crystal, symmetry, system, functional, ionization potential (IP) [eV]
Fe₆TeO₁₂ (10-11), R-3, -, r2SCAN, 5.96
In5BiSb3As, R3m, (11-20) surface, r2SCAN+rVV10, 4.78